Calculated properties

| compound | symmetry | system | method | remark | result |
|---|---|---|---|---|---|
| diamond-cubic Ge | Fd-3m | (Sb<sub>Ge</sub>–Vac<sub>Ge</sub>) defect complex, at the measured lattice, charge 0, spin 1/2, about Cs symmetry, nucleus: Ge with 3 Ge at 2.47 to 2.57 Å, 3.64 Å from the atom with the most spin, mean of 2 alike | DD-PBE0 on HSE06 geometries | - | atomic spin population (Voronoi partitioning) 0.020 electrons |
| the aqueous cleavage of the Si-H bond of SiH(NH2)2-H (a cluster model of hydrogen-rich nitride or polysilazane) by HF2⁻ | - | 3 further explicit waters, etchant at 1 mol/L, associative path | PBE0-D3(BJ)/SMD//B3LYP-D4 | this method missed its lab check; probably overstates the barrier, as another protonated group would leave first | Gibbs free energy barrier at 25 °C (largest rise from the reactants or any preceding minimum) 84.5 kJ/mol; log₁₀(k<sub>TST</sub>/s⁻¹) per bond (25 °C, [etchant] = 1 M) -2.0 |
| amorphous InGaZnO4 with 6.9 OH per nm² | - | band of the O-H stretch of OH bonded to Al and In (one mode per cell) at the reacting site before the step O-H* + O-AlMe2* → (O)2AlMe* + CH4 (earlier: AlMe3 monomer binds at O-H and loses Me as CH4), 1.2 nm² cell | r2SCAN+rVV10 | such values missed their lab check in r2SCAN+rVV10; one small patch, and a learned potential made the glass; noisy force constants | harmonic vibrational frequency 3839 cm^-1; band position with Morse anharmonic correction 3653 cm^-1; ν̃_harm with H replaced by ²H 2796 cm^-1 |
| clean Pt(111) | - | ordered monolayer of the sulfonic acid C12H26O3S (R-SO3H → RSO3* + ½ H2, R = dodecyl), Γ = 5 molecules nm⁻², 1/cell | rev-vdW-DF2 | not checked against measurements; includes a rearrangement of the surface | per-molecule reaction energy ΔE<sub>r</sub> (from the uncoated surface and gaseous reactant, ΔE<sub>r</sub> < 0 favorable) -1.30 eV; energy change per unit area on reaction of the gas with the uncoated surface (negative if energy is released) -6.5 eV/nm² |
| amorphous In-Ga-Zn-O (In:Ga:Zn = 5:1:6) | - | O atom (bonded to 1 In, 1 Ga and 1 Zn; to 2 In, 1 Ga and 1 Zn without the defect; 3.22 Å from the defect) at an O vacancy (charge +2; the missing O was bonded to 2 In and 2 Zn; nearest metals In at 2.2 Å, Zn at 2.5 Å, Zn at 2.5 Å, Zn at 2.9 Å and Zn at 3.2 Å) | HSE06 on r2SCAN geometries | such values missed their lab check; a learned potential made the glass; includes a lasting rearrangement of the glass | ¹⁷O NMR quadrupolar coupling parameter C_Q 5.70 MHz |
| HfO<sub>2</sub> (amorphous) on WSe<sub>2</sub> (monolayer) | - | O dangling bond (backed by two Hf) with Cl in place of the O (charge 0; 0.9 Å into the amorphous HfO2 from the interface; nearest its centre are Cl at 0.0 Å, Hf at 2.5 Å and Hf at 2.6 Å) in a stack | PBEsol on HSE06+D3(BJ) geometries | atoms' shifts narrowly missed their lab check; one small model of the interface | initial-state Hf 4f binding energy shift due to the defect, for a single atom 2.5 Å from the defect centre -0.01 eV; initial-state Hf 4f binding energy shift due to the defect, for a single atom 2.6 Å from the defect centre -0.09 eV; defect-induced ΔE<sub>B</sub>(O 1s) (initial state, averaged over 2 atoms 2.9 Å from the defect center, lower of 2 distinct values there) 0.03 eV; initial-state contribution to the defect-induced O 1s binding-energy shift ΔE<sub>B</sub> of an individual atom 2.9 Å from the defect center (algebraically higher of 2 distinct shifts at that distance) 0.10 eV; initial-state Se 3d binding energy shift due to the defect, for a single atom 3.0 Å from the defect centre -0.17 eV; initial-state O 1s binding energy shift due to the defect, for a single atom 3.2 Å from the defect centre -0.11 eV |
| m-HfO<sub>2</sub> | - | (Ca<sub>Hf</sub>–N<sub>O</sub>) defect complex, ground-state configuration in each charge state | hybrid DFT (HSE06) | not checked against measurements | E(+/0) - E<sub>VBM</sub> 2.07 eV; pressure coefficient of the (+1/0) transition level relative to the valence band maximum -24 meV/GPa; linear pressure coefficient of E<sub>CBM</sub> − ε(+1/0) 25 meV/GPa |
| Ru | P63/mmc | free-standing 2.99 nm thick (0001) film, 14 atomic layers, with 7.9 F atoms/nm² adsorbed in an ordered layer on the top face, 300 K, current along [11-20] | RPBE on rescaled r2SCAN geometries | not checked against measurements | width-normalized ballistic conductance at ΔE<sub>F</sub> = -0.2 eV 48.8 G₀/nm; width-normalized ballistic conductance at ΔE<sub>F</sub> = -0.1 eV 49.6 G₀/nm; width-normalized ballistic conductance at ΔE<sub>F</sub> = +0.1 eV 51.5 G₀/nm; width-normalized ballistic conductance at ΔE<sub>F</sub> = +0.2 eV 51.9 G₀/nm |
| cubic Y<sub>2</sub>O<sub>3</sub> | - | (H<sub>i</sub>–H<sub>i</sub>) defect complex, charge +1, spin 1/2, about C1 symmetry, nucleus: H with 6 O at 2.33 to 2.59 Å and 4 Y at 2.40 to 2.46 Å, part of the defect and with the most spin | DD-PBE0 on HSE06 geometries | this charge is never the stable one | ¹H isotropic hyperfine coupling constant 1112 MHz; ¹H anisotropic hyperfine constant b (A∥ = a + 2b) 0.77 MHz; atomic spin population (Voronoi partitioning) 0.610 electrons |
| one Co adatom on graphene stretched biaxially by 1.5% | - | - | rev-vdW-DF2 | the same calculation in r2SCAN+rVV10 missed its lab check on barriers; functionals disagree on its spin | hopping diffusion barrier E<sub>hop</sub> along the lowest-barrier direction 0.453 eV |
| HCl attack on Ga(OH)<sub>2</sub>(H<sub>2</sub>O)–OZn(OH)(H<sub>2</sub>O)<sub>2</sub> with rupture of the Ga–O bond in aqueous solution (molecular model of indium, gallium, zinc or tin oxides such as IGZO or ITO) | - | 3 more waters included explicitly, 1 mol dm⁻³ etchant with its components already associated, metal first takes up the new ligand | B3LYP-D4/C-PCM | this method missed its lab check; the metal has fewer neighbors than in many solids, so may react far more easily than its film; the metal may hold too few waters; ωB97M-V's barriers on metals are below measured ones; forms with a further bridge, which can be much lower, were left out | increase in Gibbs energy at 25 °C across the pair of points setting the barrier in ωB97M-V 47.8 kJ/mol |
| free-standing (111) slab of monoclinic (P21/c) HfO<sub>2</sub> with 6 cation layers | - | clean film with 2 La on the Hf sublattice and 1 O vacancy per cell (A = 49 Å²), La in the cation layer nearest the vacuum | r2SCAN+rVV10 | not checked against measurements | E<sub>sol</sub> (from h-La<sub>2</sub>O<sub>3</sub>, releasing m-HfO<sub>2</sub>) -0.792 eV per La; dopant-induced shift in the vacuum-level step ΔE<sub>vac</sub> (dopant side minus far side) -0.63 eV |
| O-site Cl in amorphous In-Ga mixed oxide ([In]:[Ga] = 3:1) | - | O site originally coordinated by two Ga at 1.89 and 1.98 Å and two In at 2.15 and 2.45 Å | HSE06 (relaxed in HSE06) | a learned potential made the glass; not checked against measurements; one site in one model; includes a lasting rearrangement of the glass | Fermi level, counted upwards from the conduction band minimum, at which the ion takes two electrons and parts into a neutral O vacancy and a distant ion (charge +1) 1.06 eV |
| a single B adatom on Ir(100) | - | - | r2SCAN+rVV10 | not checked against measurements | E<sub>ad</sub>, free-atom reference (negative for exothermic adsorption) -7.931 eV |
| HfZrO4 | Pc | C on O's site next to Ti on Hf's site, polar orthorhombic phase, Hf and Zr in alternate (001) planes, charge -1, spin 1/2, on the O site with 2 Hf and 1 Zr at a mean 2.11 Å, about C1 symmetry, nucleus: C with 1 Ti at 1.90 Å, 1 Hf at 2.25 Å and 1 Zr at 2.27 Å, part of the defect and with the most spin | hybrid DFT (HSE06) | this charge is never the stable one | isotropic ¹³C hyperfine coupling constant 36.3 MHz; dipolar part of the ¹³C hyperfine interaction, (A∥ − A<sub>iso</sub>)/2 52.3 MHz; atomic spin population (Voronoi partitioning) 0.677 electrons; PAW-sphere s spin population of the atom 0.016 electrons; PAW-sphere p spin population of the atom 0.315 electrons |
| amorphous InGaO_x (In/Ga = 1/1) | - | In atom (bonded to 5 O; 3.96 Å from the defect) at an O vacancy with one H 3.7 Å away (charge -1; as H on metal; the missing O was bonded to 1 In and 2 Ga; the metals nearest to the vacant site are In at 1.5 Å, In at 2.0 Å, In at 2.4 Å, In at 3.3 Å and Ga at 3.3 Å) | HSE06 on r2SCAN geometries | such values missed their lab check, which had only other elements; a learned potential made the glass; it may ionize in a larger cell; metals trap two of the electrons, and in HSE06 such forms are almost never as stable as charge +1; the sign means little, as η is near 1 | ¹¹⁵In NMR quadrupolar coupling parameter C_Q 336 MHz |